formula & symmetry & system & method & remark & result \\
\hline
Zn$_4$MgSe$_5$ & I$\bar{4}$ & (100) surface plane, 4.5 Å film & r2SCAN & - & E$_{vac}$ − E$_{VBM}$ 6.2 eV \\
W$_2$NbTaC$_3$ & R3m & W$_{Nb}$[0], 28-atom cell & HSE06 & - & density of states N(E) averaged over approximately E$_F$ ± 0.4 eV 0.378 states/eV per atom \\
MgMnGe & P4/nmm & (100) surface, 7.7 Å film & r2SCAN & doubtful & vacuum work function 4.1 eV \\
MnFrF$_3$ & Pm$\bar{3}$m & Vac$_{Mn}$[0], 30-atom cell & PBEsol & - & average outward relaxation of the first-neighbor shell around the defect 0.377 Å; maximum displacement of a host atom from its unrelaxed position 0.441 Å \\
SnMoTe4 & P-6m2 & neutral Te-on-Sn antisite, 24-atom cell, from the pure elements & HSE06 & doubtful: it includes the strain energy of another functional's geometry & energy of formation 0.4 eV \\
Al$_2$Ag$_2$SSe$_3$ & C2 & - & WC & doubtful: it includes the strain energy of another functional's geometry & formation energy from the elements -0.6 eV per atom \\
Mo$_2$WTa$_3$ & P4/mmm & - & HSE06 & - & calculated E$_{gap}$ 0.0 eV \\
Zn$_4$Pd$_5$Sc & P4/mmm & - & PBEsol & - & density of states N(E) averaged over approximately E$_F$ ± 0.2 eV 0.327 states/eV per atom \\
Al$_2$Au$_2$U & Cmme & Lu$_{U}$, 1 in 6 & SOGGA11 & not the ground state & density of states N(E) averaged over approximately E$_F$ ± 0.4 eV 1.307 states/eV per atom; spin polarisation near the Fermi level 60.02 %; total spin magnetic moment of the cell 11.81 μB; maximum site-projected spin moment 2.272 μB \\
V$_2$Nb$_3$C$_2$N$_3$ & P3m1 & Va$_{V}$[0] (next to 3 C and 3 N), 40-atom cell & HSE06 & - & density of states N(E) averaged over approximately E$_F$ ± 0.4 eV 0.309 states/eV per atom \\
Au2Cu8Ge & - & (100) film, about 13 Å thick (on the ordered crystal's own axes), with Pt for the outermost Au & PBEsol & - & mean nearest-neighbour distance 2.515 Å; z$_{max}$ − z$_{min}$ of the atomic positions 10.38 Å; distance from a substituted site to the nearest host atom in the film 2.509 Å \\
Zr$_2$HfS$_3$Se$_3$ & Cm & - & r²SCAN+D3(BJ) & - & a-axis length 19.28 Å; lattice constant b 3.713 Å; lattice constant c 6.019 Å; ρ 5.349 g/cm^3; mean nearest-neighbour distance 2.588 Å; β angle of the conventional unit cell 90.01 ° \\
Ti$_5$TaO$_{12}$ & C2/m & - & BEEF-vdW & - & density of states N(E) averaged over approximately E$_F$ ± 0.4 eV 0.498 states/eV per atom \\
Hf5ZrP2As2 & Amm2 & - & PET-OMat-S (machine-learned potential) & doubtful: it relaxed to a cell whose proportions differ from the given one's by over 8% & volume per atom 20 Å3/atom \\
ZnGdAsO & P4/nmm & - & PBEsol+SOC & - & magnetic moment 1.7 μB/atom \\
Ti$_2$Hf$_2$CN$_3$ & R3m & Hf$_{Ti}$[0] (next to 6 N), 32-atom cell, from the pure elements & r2SCAN & - & energy of formation -0.2 eV \\